Task: estimate the DFT-r2SCAN result for a dilute Ca impurity in monoclinic ordered NiGe0.25Si0.75 (#11) (remark: it replaces Si).
Answer: ΔH_sol at saturation 2.51 eV and volume change of the host lattice 11.6 Å³ per solute atom

Q: What does DFT-r2SCAN give for the (101) surface of SrNiSi3 (I4mm) (ending in Si over Ni and, on the other side, ending in Sr over Si and Si)?
A: The mean E_surf is 1.21 J m-2 and the average of the principal surface stresses (mean of both faces, tension positive) is 1.6 N/m.

Task: estimate the PBE0 result for Al on B's site next to a vacancy of N in h-BN (P63/mmc).
Answer: pairing energy (positive if bound) for Al_B^× + Va_N^• -> (Al_B-Va_N)^• 2.50 eV and pairing energy (positive if bound) for Al_B^× + Va_N^× -> (Al_B-Va_N)^× 3.11 eV

Task: estimate the DFT-r2SCAN result for the (0 1 0) surface of triclinic Y2Cu(SO4)2(TeO3)2 (#2) (O-terminated, with O and Te beneath, from the bulk band edges).
Answer: ionization potential (IP) 6.83 eV

Q: What does DFT-r2SCAN give for a neutral vacant O site in cubic yttrium sesquioxide (O-rich)?
A: The energy of formation is 7.02 eV.

Q: What does r²SCAN on a learned potential's paths give for Zn migration by the vacancy mechanism in β-ZnP2 (P21/c) (charge: 2, path: the easiest that leads in all three directions)?
A: The E_m (3D) is 2.22 eV.

Task: estimate the DFT-r2SCAN result for a dilute Rh solute in Pd3Te2 (Cmcm) (remark: it replaces Pd; with a chemical potential of -0.27 eV for the replaced atom).
Answer: enthalpy of dissolution of the solute from its elemental form -0.11 eV

Task: estimate the r²SCAN+rVV10 with HSE06 band edges result for a S-on-Cd antisite defect in rhombohedral ordered CdSe0.25S0.75 (#160) (Wyck. 3a, frac. coords. 0 0 0.5) (remark: further charges may be stable).
Answer: ZPL energy for electron capture by the +1 charge state 1.32 eV, lattice reorganization energy λ (e⁻ capture, initial q = +1) 0.53 eV, mean phonon energy E_ph for capture of an electron by the +1 charge state 19 meV, lower-bound estimate of the Huang–Rhys parameter S for electron trapping in charge state +1 27.6, classical ΔE_b for nonradiative electron capture at charge +1 0.29 eV and photoluminescence peak energy for radiative recombination of a conduction-band electron with the defect in charge state +1 0.79 eV

Q: What does PBE0 give for Zn incorporated on the Al sublattice complexed with C incorporated on the N sublattice in AlN (aluminium nitride) (remark: C_N–Zn_Al(+3) has rearranged away from the named sites)?
A: The pairing energy (positive if bound) for C_N^••• + Zn_Al^× -> (C_N-Zn_Al)^••• is 3.28 eV.

Task: estimate the r²SCAN+rVV10 result for the (101) surface of CaMnSb2 (P4/nmm) (ending in Sb over MnSb).
Answer: Δz of surface Sb (positive away from the slab center) 0.02 Å

Task: estimate the DFT-HSE06 result for Si on Se's site in 2H-WSe2 (P63/mmc).
Answer: ZPL energy for electron capture by the 0 charge state 0.85 eV, lattice reorganization energy λ (e⁻ capture, initial q = 0) 0.48 eV, mean phonon energy E_ph for capture of an electron by the 0 charge state 35 meV, lower-bound estimate of the Huang–Rhys parameter S for electron trapping in charge state 0 13.7 and classical ΔE_b for nonradiative electron capture at charge 0 0.07 eV

Q: What does DFT-r2SCAN give for the (100) surface of CoNi5 (P4/mmm) (ending in CoNi2 over 3 Ni)?
A: The work function Φ is 4.32 eV.